DFT results

compound; space group; case; theory; result
trigonal AlGa3PAs3; P3m1; (10-10)-plane biaxial strain: -1%; GFN1-xTB (tight binding); "strain energy 1.600 meV per atom; mean in-plane stress (negative in compression) -1.177 GPa"
cubic perovskite FeBaO3; -; -; DFT-PBEsol; "DOS within ~0.2 eV of EF 0.231 states/eV per atom; near-EF spin polarization -21.38 %; maximum atom-resolved spin moment 2.835 μB"
rhombohedral In2ZnGeO6; R3; -; MVS; calculated energy band gap 2.64 eV
hexagonal SiSn; P63mc; (0001)-plane biaxial strain: +3%; WC; lowest zone-center optical phonon frequency (negative if imaginary) 45.87 cm-1